Simulation summary

compound  symmetry  system  theory  remark  result
ordered Hf0.25Zr0.75O2  C222, no. 21  biaxial ε∥ = +0.75%, (001) plane  MACE-MPA-0 (machine-learned potential)  -  volume 14.9 Å³ per atom
fluorite-type CrO2  Fm-3m  -  PBEsol  -  largest spin moment on one atom 2.147 μB
Zn4Te2SSe  Amm2  -  PBE+D3  -  computed smallest direct gap 0.875 eV
ordered Mg0.375Cd0.375Zn0.25O  Pmm2, no. 25  -  r2SCAN  -  lattice constant a 3.103 Å; lattice constant b 8.882 Å; lattice constant c 6.344 Å; density 6.352 g/cm³; mean distance to the nearest neighbour 2.125 Å; shortest distance from Mg to its first shell of neighbours 2.078 Å
ordered AgTa0.5Nb0.5O3  R3, no. 146  -  PBEsol  -  volume 12.0 Å³ per atom
InAlAsBi  Pmm2, no. 25  biaxial ε∥ = -3%, (100) plane  r2SCAN  doubtful: the gap is so narrow that the bands may be crossed or inverted  computed band gap 0.13 eV
ordered Sn0.5Si0.5C  P3m1, no. 156  -  PBE  -  bulk modulus 157 GPa
ordered LiTa0.5Nb0.5S3  R3, no. 146  biaxial ε∥ = +2%, (0001) plane  HSE06@PBE  -  computed band gap 1.85 eV